Simulation summary

With DFT-LDA, we obtain for the Na-Li compound NaLi5 (space group P-62m, hexagonal) (remark: doubtful: it includes the strain energy of another functional's geometry) a mixing energy relative to Na and Li in the P63/mmc structure of 32.59 meV per atom.